Calculated properties

Calculations on Sc4As2Se3 in C2/m with r²SCAN yield an atomic volume of 23 Å^3/atom.
Calculations on Hf2Ta6SiGe3 in C2 with OFR2 yield an atomic volume of 17 Å^3/atom.
With PET-OMat-S (machine-learned potential), we obtain for Ag2CdSnTe4 in I-42m (-2% uniaxial strain along [001]) an atomic volume of 35 Å^3/atom.
With PET-OMAD-S+D3(BJ) (machine-learned potential), we obtain for Sb4Se3 in R-3m an atomic volume of 26 Å^3/atom.
Calculations on intermetallic ScTa5 in Cmmm (external pressure of 1 GPa) with optPBE-vdW yield an atomic volume of 19 Å^3/atom.
Calculations on intermetallic Ta2WCo9 in R3m (biaxially strained by +0.5% in the (10-10) plane) with PBEsol yield an atomic volume of 11 Å^3/atom.
With PBEsol, we obtain for the cobalt zirconium silicide Co2ZrSi2 in I4/mmm an atomic volume of 13 Å^3/atom.
Calculations on HfSnS3Se in Cm (-2.4% uniaxial strain along [010]) with r2SCAN+D3(BJ) yield an atomic volume of 23 Å^3/atom.